otherwise H-covered Si(110), band of the Si-H stretch of SiH bonded to three Si (2 modes per cell) at the reacting site before the step BH3(g) → BH2* + H* (at two bonded surface atoms (bare Si and bare Si)), 1.3 nm² cell | rev-vdW-DF2 | harmonic wavenumber (intensity-weighted mean) 2058 cm-1
wurtzite GaN co-doped with Mg (12.5% of cation sites) and Mo (4.17% of cation sites), fully relaxed, single Ga40Mg6Mo2N48 SQS, single domain | HSE (remark: not checked against measurements) | piezoelectric constant e33 0.90 C/m² | piezoelectric constant e31 -0.38 C/m² | piezoelectric constant e15 -0.24 C/m² | piezoelectric constant e31,f of a clamped film -0.64 C/m²
rutile TiO2, (110) film at +0.5% biaxial strain, space group Imma, the ideal rutile cell's axes a ≤ b, single domain at 0 K and fixed strain | LDA (remark: the same calculation in r2SCAN+rVV10 missed its lab check; its symmetry isn't settled; undoped rutile TiO2 comes out much too soft) | lowest principal static permittivity 171 | middle principal static permittivity 317 | highest principal static permittivity 560
Σ21 (4-21)[11-2] symmetric tilt grain boundary in rock-salt TiC | r²SCAN (remark: not checked against measurements) | grain boundary energy 2.598 J/m² | excess volume per area 0.32 Å
amorphous InGaZnO4 of low density (4.75 g/cm³), Zn atom (bonded to 4 O; 3.60 Å from the defect) at an O vacancy holding one H (charge +1; as H on metal; the missing O was bonded to 1 Ga and 3 Zn; nearest metals Ga at 1.7 Å, Zn at 2.0 Å, Zn at 2.3 Å, Zn at 2.6 Å and Ga at 3.8 Å) | LAK on r²SCAN geometries (remark: such values missed their lab check; a learned potential made the glass) | quadrupole coupling C_Q of ⁶⁷Zn 24.4 MHz
Ge (No. 227), Ge-site Hf at the (111) ESF, defect charge of 0 | r²SCAN (VASP) | relaxation volume (far from the fault) 14.2 Å³
Cu2O(100) with 5.6 bridging OH per nm² (a model of copper's native oxide), reaction CoCp(CO)2 → Co(C5H5)(CO)* + CO (CoCp(CO)2 = dicarbonyl(cyclopentadienyl)cobalt), 1.43 nm² cell, gas at 10 Pa | transition-state theory on rev-vdW-DF2//r²SCAN+rVV10 (remark: this method missed its lab check on sticking probabilities; a structure isn't fully relaxed) | Arrhenius activation energy of the reaction from the adsorbed state (250 °C) 1.22 eV | log10 of the rate constant of the reaction from the adsorbed state in s⁻¹ (250 °C) 0.2 | log10 of the reverse rate constant in s⁻¹ (250 °C) 12.1 | log10 of the reaction probability per collision (250 °C) -12.8
*Ti(NH)Br → *Ti(NH) + *Br on the N/Ti-terminated TiN(100) facet | RPBE//rev-vdW-DF2 (remark: this method puts whole depositions too far uphill) | reaction energy (each species adsorbed separately) 1.36 eV
an antiparallel bilayer of WSi2N4 on MoSi2N4 in AbBcBbA BaAcAaB stacking, sites lettered from the bottom, anions in capitals, strained to a common lattice | r²SCAN+rVV10 (remark: not checked against measurements) | calculated band gap 1.65 eV
reaction Ru(O2CH)(g) → Ru(g) + O2CH(g) | ωB97M-V//ωB97X-D3(BJ) (remark: not checked against measurements; an atom's spin-orbit lowering may be too small) | bond dissociation energy at 0 K 4.02 eV
hydroxylated (-111) surface of monoclinic ZrO2, with 4.5 bridging OH groups per nm², reaction O-[C3H9Si]* + HfCl4 → O-HfCl3* + [C3H9Si]Cl at a full inhibitor layer of (dimethylamino)trimethylsilane (bound by SiMe3(NMe2) + H* → SiC3H9* + C2H7N; 3.0 per nm²), less one molecule per cell,, surface cell area 1.33 nm² | rev-vdW-DF2//r²SCAN+rVV10 (remark: not checked against measurements) | transition-state energy (relative to the separated reactants) -0.56 eV | activation barrier (from the adsorbed state) 1.17 eV | reaction energy (from the separated reactants to the adsorbed products) -2.06 eV | reaction energy (from the separated reactants to the separated products) -1.35 eV
the gas-phase dissociative ionization e⁻ + Ti(NHMe)4 → Ti(NHMe)3⁺ + NHMe + 2 e⁻ | ωB97M-V//ωB97X-D3(BJ) (remark: not checked against measurements) | thermochemical threshold energy at 0 K 9.30 eV
amorphous Si3N4 film surface with NH2 and NH site densities of 4.3 and 4.3 nm⁻², respectively, iodoethane adsorbed, surface cell area 1.16 nm² | r²SCAN+rVV10 (remark: one patch of a glass that a learned potential made; the slab has a lower form) | shortest distance from the molecule's I to the surface's H 2.89 Å | net Bader charge of the adsorbed molecule -0.01 e
2H-WS2 (P63/mmc), C on W's site | HSE | highest stable charge 0.00 e | lowest stable charge -2 e
SiO2 on 4H-SiC(0001) and (000-1) (model 3), C atom (bonded to 4 Si at 1.80 to 1.88 Å; 2.6 Å from the defect's centre; 1.5 Å into the 4H-SiC from the interface at the Si face (0001) of 4H-SiC) at a C dangling bond (backed by three Si, a C adatom on the hollow site) (charge -1; 0.4 Å into the amorphous SiO2 from the interface at the Si face (0001) of 4H-SiC) in a stack | r²SCAN ΔSCF on HSE06 geometries (remark: atoms' shifts narrowly missed their lab check; one small model of the interface) | core-level C 1s binding-energy shift (relative to the mean line inside the 4H-SiC without the defect) -1.30 eV
polar orthorhombic (Pca21) Hf0.5Zr0.5O2 with Al on 6.25% of the cation sites and compensating vacancies on 1.56% of the O sites, (001) layer under equibiaxial strain of -3%, one Hf15Zr15Al2O63 special quasi-random cell, domain-wall-free switching through Pbcm with oxygen displaced across the cation layers | r²SCAN+rVV10 (remark: this method missed its lab check; real films switch at far lower fields) | intrinsic coercive field from the path's steepest slope (forward) 15.6 MV/cm | intrinsic coercive field from the path's steepest slope (backward) 11.2 MV/cm
the reaction CCHCO* → CHC* + CO* on Ru(0001) | rev-vdW-DF2 (remark: not checked against measurements) | reaction energy (each species adsorbed separately) -0.53 eV
adsorbed HCp on the (110) surface of NiAl terminated by both aluminum and nickel | detailed balance with unit sticking on rev-vdW-DF2 (remark: this method missed its lab check on binding energies) | log10 of the desorption rate constant in s⁻¹ (200 °C) 11.1 | log10 of the desorption rate constant in s⁻¹ (300 °C) 12.3 | log10 of the desorption rate constant in s⁻¹ (400 °C) 13.0
Si0.5Ge0.5(100)-(2×1):Cl surface (one Cl on each dimer atom) with 19.6 O per nm² then adsorbed, 1.23 nm² supercell | r²SCAN+rVV10 (remark: a rebuilt layer, which a real surface needn't reach; one random arrangement of the alloy) | mean Bader charge before the modification (surface Ge bonded to 1 O of the added atoms) 0.20 e | mean Bader charge after the modification (surface Ge bonded to 1 O of the added atoms) 0.88 e | mean length of the intact back bonds to Ge before the modification (surface Ge bonded to 1 O of the added atoms) 2.445 Å | mean length of the intact back bonds to Ge after the modification (surface Ge bonded to 1 O of the added atoms) 2.674 Å
SiF3(NCO) → SiF2(NCO) + F (gas phase) | B2GP-PLYP-D3(BJ)//ωB97X-D3(BJ) (remark: not checked against measurements) | bond dissociation energy at 0 K 6.94 eV
gaseous FeCpH(CO)2⁺, doublet, cation of: dicarbonyl(cyclopentadienyl)hydridoiron | ωB97X-D3(BJ) | shortest Fe-C distance (center to ligand) 1.861 Å | longest Fe-C distance (center to ligand) 2.116 Å | Fe-H distance (center to ligand) 1.485 Å | C-Fe-C angle 103 degrees | C-Fe-Cp angle 129 degrees | C-Fe-H angle 78 degrees
the gas-phase reaction CH2 → CH + H | ωB97M-V//PBE0-D3(BJ) in PySCF | bond dissociation enthalpy at 298 K 421.7 kJ/mol
Ni_4 on single-layer MoS2, most stable three-dimensional or standing geometry | r²SCAN+rVV10 | shortest Ni-Ni distance within the cluster 2.33 Å | shortest distance to a surface S atom 2.11 Å | net Bader charge on the cluster 0.97 e | net Hirshfeld spin moment on the cluster 0.5 μB | adhesion energy against the free cluster frozen in this shape (positive if bound) 6.75 eV
TiSi2 (Fddd), C54 structure, axes b < a < c, in uniaxial strain normal to (100), lateral lattice held | RPBE | true tensile stress (at 13.5% tensile strain) 17.2 GPa | true tensile stress (at 15% tensile strain) 13.5 GPa
gas-phase electron-impact dissociative ionization IrF2Cl2 + e⁻ → F⁺ + IrFCl2 + 2e⁻ | CCSD(T)//ωB97X-D3(BJ) (remark: not checked against measurements) | thermochemical threshold energy at 0 K 20.61 eV
AlSb (No. 216), As_Al at the (111) intrinsic stacking fault, defect charge of 0 | r²SCAN (VASP) | Bader charge of As (on the site nearest the fault plane) -0.1 e | shortest As-Sb distance (on the site nearest the fault plane) 2.797 Å | displacement of As off its site (on the site nearest the fault plane) 0.01 Å | Bader charge of As (far from the fault) -0.1 e | shortest As-Sb distance (far from the fault) 2.795 Å | displacement of As off its site (far from the fault) 0.00 Å
F at the Σ75 (3 -4 0)/(2 -11 10) 52.2° asymmetric GB in CsCl-type RuAl, putative ground state, 3.0 solutes/nm² | r²SCAN + Landauer transport (remark: this method missed its lab check on pure metals' clean boundaries; the solute changed the boundary's structure; without spin, though a magnetic state lies lower) | specific resistance added to the clean boundary's 0.72 fΩ m² | specific resistance 2.06 fΩ m² | mean electron reflection probability (incident from the (3 -4 0) grain) 73.6 % | mean electron reflection probability (incident from the (2 -11 10) grain) 73.7 % | Landauer conductance per area 0.3579 ×10¹⁵ S/m²
Si(CH3)3(OC(CH3)(CHC(CH3)(O))) adsorbed on Ni(111) | detailed balance with unit sticking on optB88-vdW//rev-vdW-DF2 (remark: the same calculation in rev-vdW-DF2 missed its lab check on binding energies) | log10 of the desorption rate constant in s⁻¹ (200 °C) -0.3 | log10 of the desorption rate constant in s⁻¹ (300 °C) 3.4 | log10 of the desorption rate constant in s⁻¹ (400 °C) 5.9
gaseous GaEt | PBE0-D3(BJ) | Ga-C distance (centre to ligand) 2.038 Å | intrinsic atomic orbital charge on the central Ga 0.36 e | Bader charge on the central Ga 0.51 e
Ru(C6H6)···HCl precursor complex on the gas-phase oxidative-addition pathway to RuH(C6H6)Cl, triplet state | ωB97X-D3(BJ) | total Hirshfeld charge on the first reactant's atoms -0.15 e | net spin population on the first reactant's atoms 1.93
C (Fd-3m), S migration by the interstitial mechanism, path: the lowest for long-range travel, charge 0 | r²SCAN (remark: this method missed its lab check) | lowest principal value of the saddle's elastic dipole less the ground state's orientation average (positive if it expands the crystal) -21.8 eV | middle principal value of the saddle's elastic dipole less the ground state's orientation average (positive if it expands the crystal) -10.3 eV | highest principal value of the saddle's elastic dipole less the ground state's orientation average (positive if it expands the crystal) 43.4 eV
substitutional F at the O site in a-InGaZnO with In:Ga:Zn = 5:1:6, O site, defect-free cell: d(O–In) = 2.03, 2.09 Å, d(O–Zn) = 2.05, 2.44 Å | HSE (remark: a learned potential made the glass; not checked against measurements; one site in one model; in a larger cell the conduction band may take its electrons) | transition level below conduction band (+1/-1) -0.96 eV